DFT results

Task: estimate the HSE06 ΔSCF on r2SCAN geometries result for the lanthanum-tantalum pair (La_Hf–Ta_Hf) in HZO (Pc, #7) (polar orthorhombic phase, Hf and Zr in alternate (001) planes, charge 0, atom: Ta with 7 O at 1.88 to 2.24 Å, part of the defect) (remark: such values missed their lab check, which had only other elements; the frozen core may make Ta's shifts 10 to 20% too large).
Answer: Ta 4f core-level shift with respect to Ta_Hf in the +1 charge state -0.27 eV